First-principles data

r2SCAN with HSE06 band edges gives Er3Si5 on Si(111), with segregated Pd (remark: this method failed its lab check; 4f levels left out) an n-type SBH of 0.11 eV and a p-type SBH of 1.00 eV.

r2SCAN gives largely disordered Ni3Tl on amorphous HfO2 with 2 O/nm² between them (remark: a learned potential made the glass; this method failed its lab check) an EWF of 4.773 eV.

r2SCAN+rVV10 gives Fm-3m nickel disilicide (111) with a P-3m1 silver subfluoride (01-11) overlayer an ideal work of separation of 1.76 J/m^2, a shortest film–substrate distance of 1.66 Å and a work function of Ag2F minus that of NiSi2 of 0.08 eV.

r2SCAN+rVV10 gives copper(111) on top of boron oxide (01−11) (remark: this method failed a lab check: a work of adhesion's change between two substrates) an ideal work of separation of 0.37 J/m^2, a metal–substrate work of adhesion Wa (not exceeding 2σ_metal) of 0.37 J/m^2 and a contact angle θ of 143 degrees.

r2SCAN+rVV10 predicts that Fm-3m barium oxide (100) with a R-3m RbSmSe2(10-11) overlayer has an ideal work of separation of 0.28 J/m^2, a shortest film–substrate distance of 2.73 Å and an interfacial dipole shift of -0.34 eV.

r2SCAN with HSE06 band edges gives gallium antimonide (110) contacted by iridium (remark: this method failed a lab check: a barrier's change between two contacts on one III–V crystal; this method failed a lab check: a barrier's change between two nitrides or other such compounds on Si or Ge) an n-type SBH of 0.27 eV and a p-type SBH of 0.26 eV.

r2SCAN+rVV10 with HSE06 band edges predicts that the P-62m CaAgAs(10-10)/I41/amd gadolinium vanadate (100) heterojunction (remark: 4f levels left out) has a valence band discontinuity ΔEv (positive if higher in CaAgAs) of 4.25 eV.

r2SCAN+rVV10 predicts that C2/c praseodymium niobate (22-1) with a R-3m antimony(01-15) overlayer has a shortest film–substrate distance of 2.38 Å and an interfacial dipole shift of -0.17 eV.

r2SCAN+rVV10 gives P4/mmm platinum manganese (110) with a Pm-3m MgPd(110) overlayer an ideal work of separation of 2.86 J/m^2, a shortest film–substrate distance of 2.56 Å and a work function of MgPd minus that of MnPt of -0.47 eV.

HSE06 with r2SCAN's spin-orbit shift predicts that the MoSeTe/bismuth triiodide vdW heterojunction has a computed Eg(BiI3) of 2.164 eV and a computed Eg(MoSeTe) of 1.592 eV.

r2SCAN+rVV10 with HSE06 band edges predicts that MoSi2N4 monolayer contacted by molybdenum disilicide (110) (remark: this method failed a lab check: a barrier's change between two contacts, against spectra) has an n-type SBH of 0.205 eV and a p-type SBH of 2.172 eV.

r2SCAN+rVV10 with HSE06 band edges gives Fm-3m ErAs(100) on F-43m ZnTe(100) (remark: this method failed a lab check: a barrier's change between two metals on one substrate; 4f levels left out) an n-type SBH of 1.56 eV and a p-type SBH of 0.48 eV.